At the HSE06 hybrid DFT level, B on C's site next to B on Si's site in 4H-SiC (space group P63mc) (4H polytype, charge -1, spin 1/2, on the hexagonal site of Si and the quasi-cubic site of C, about Cs symmetry, nucleus: C with 1 B at 1.70 Å and 3 Si at 1.89 to 1.91 Å, 2.94 Å from the atom with the most spin) shows an isotropic ¹³C hyperfine coupling a of 10.9 MHz, an axial ¹³C hyperfine coupling b (A∥ = a + 2b) of 4.45 MHz, a net spin on the atom (in its Voronoi cell) of 0.040 electrons, a net s spin on the atom (in its PAW sphere) of 0.002 electrons and a net p spin on the atom (in its PAW sphere) of 0.020 electrons.
According to r2SCAN on HSE06 geometries, a substitutional Al atom in carbon (space group No. 227) (charge 0, spin 1/2, about C3v symmetry, nucleus: C with 4 C at 1.53 to 1.55 Å, 2.34 Å from the atom with the most spin, mean of 3 alike) (remark: in a test radical the isotropic part was over 25% off the all-electron value) has an isotropic ¹³C hyperfine coupling a of 18.7 MHz and an axial ¹³C hyperfine coupling b (A∥ = a + 2b) of 5.60 MHz.
According to DD-PBE0 on HSE06 geometries, a pair made of an Al-for-Si substitution and a C-for-Si substitution in α-quartz silica (charge +1, spin 1, about C1 symmetry, nucleus: C with 3 O at 1.25 to 1.29 Å, part of the defect, 2.52 Å from the atom with the most spin) has an isotropic ¹³C hyperfine coupling a of -0.14 MHz, an axial ¹³C hyperfine coupling b (A∥ = a + 2b) of 0.47 MHz and a net spin on the atom (in its Voronoi cell) of -0.002 electrons.
At the r2SCAN on HSE06 geometries level, a pair made of a C-for-Si substitution and a C-for-Si substitution in beta-silicon nitride (charge -1, spin 1/2, about C1 symmetry, nucleus: C with 3 N at 1.29 to 1.47 Å, part of the defect, 3.67 Å from the atom with the most spin) (remark: this charge is never the stable one; in a test radical the isotropic part was over 25% off the all-electron value) shows an isotropic ¹³C hyperfine coupling a of 9.54 MHz and an axial ¹³C hyperfine coupling b (A∥ = a + 2b) of 4.42 MHz.